[linear response in PBEsol] Li2AgIn (F-43m): electron-phonon coupling λ = 0.38
[linear response in PBEsol] fcc RuH: electron-phonon coupling λ = 0.51